* V₂BiLaO₈ [#82]: r²SCAN (remark: without LO-TO splitting) highest optical phonon frequency at Γ 839 cm⁻¹
* Bi₃LuSr₃ [#62]: AMSET without the carriers' screening of phonons (r²SCAN's bands fitted to HSE06's, with spin-orbit coupling) μn at 600 K from AMSET 10 cm²/(V s), AMSET power factor at 600 K and optimal electron doping 5.1 μW/(cm K²), thermoelectric power from AMSET for 10¹⁹ electrons/cm³ at 600 K -384 μV K⁻¹, zT_max (n-type, 600 K, assumed κ_lat) 0.27, second-best-axis μn at 600 K computed with AMSET 8 cm²/(V s), inverse electron lifetime due to polar phonons in the impurity-free crystal at 600 K 200.7 per ps
* Be₂Pd [#139]: r²SCAN magnetic moment 0.00 μB/atom
* BePo [P63mc], temperature: 300: r²SCAN lattice thermal conductivity along the most conductive direction at 300 K (BTE, r2SCAN) 36.17 W/(m·K), isotopically pure average lattice thermal conductivity at 300 K (r2SCAN, BTE) 35.63 W/(m·K), proportion of heat-carrying phonon scattering due to four-phonon interactions in an r2SCAN BTE calculation at 300 K 10.1 %, phonon mean free path at which the normalized cumulative κL reaches 0.5 (BTE with r2SCAN, T = 300 K) 114.1 nm, r2SCAN-BTE κl ∥ a at 300 K 36.17 W/(m·K), b-axis κl at T = 300 K obtained by solving the BTE with the r²SCAN functional 36.17 W/(m·K)
* Ba2InNbO6 [Fm-3m]: HSE06 calculated band-gap energy 5.12 eV
* ScAl13N14 [P3]: r²SCAN magnetic moment 0.00 μB/atom
* Be₃P₂ [#51]: r²SCAN+rVV10 B0 99 GPa
* Nb3TeIBr3Cl3 [Cm]: DD-r²SCANH with spin-orbit coupling calculated band-gap energy 1.72 eV